Simulation summary

Within r2SCAN, the lithium thallium silicide Li6TlSi (P4/mmm) is found to have a total magnetic moment per atom of 0.0 Bohr magnetons per atom.

BN9 (R3) was studied in r2SCAN+D4, where its total magnetic moment per atom equals 0.0 Bohr magnetons per atom.

Within r2SCAN+rVV10, Tl2HgGeTe4 (I-42m) is found to have a total magnetic moment per atom of 0.0 Bohr magnetons per atom.

Ca3Y(BO3)3 (Amm2) was studied in r2SCAN, where its total magnetic moment per atom equals 0.0 Bohr magnetons per atom.

MgMnS4 (P21/c) was studied in r2SCAN, where its total magnetic moment per atom equals 0.0 Bohr magnetons per atom.

BaAg2SiTe4 (I222) was studied in r2SCAN+rVV10, where its total magnetic moment per atom equals 0.0 Bohr magnetons per atom.

Within r2SCAN+rVV10, Cs2BiSb (P212121) is found to have a total magnetic moment per atom of 0.0 Bohr magnetons per atom.

Within r2SCAN, MgCd2MoO6 (R3) is found to have a total magnetic moment per atom of 0.0 Bohr magnetons per atom.

the calcium tungsten oxide CaW2O6 (R32) was studied in r2SCAN, where its total magnetic moment per atom equals 0.0 Bohr magnetons per atom.

the barium germanide Ba2Ge (Pnma) was studied in r2SCAN, where its total magnetic moment per atom equals 0.0 Bohr magnetons per atom.

the Yb-Th compound YbTh (P4/mmm) was studied in r2SCAN+rVV10, where its total magnetic moment per atom equals 0.0 Bohr magnetons per atom.

Within PBE0, Ba2Ti2SiO8 (Pc) is found to have a total magnetic moment per atom of 0.0 Bohr magnetons per atom.

BaPdH3 (I4/mcm) was studied in PBEsol, where its total magnetic moment per atom equals 0.0 Bohr magnetons per atom.

the Rb-In compound RbIn4 (I4/mmm) was studied in r2SCAN+rVV10, where its total magnetic moment per atom equals 0.0 Bohr magnetons per atom.

Within r2SCAN+U, the lithium molybdenum fluoride Li2MoF4 (C2/m) is found to have a total magnetic moment per atom of 0.0 Bohr magnetons per atom.

Within r2SCAN, the hafnium titanium boride HfTi2B4 (P-4m2) is found to have a total magnetic moment per atom of 0.0 Bohr magnetons per atom.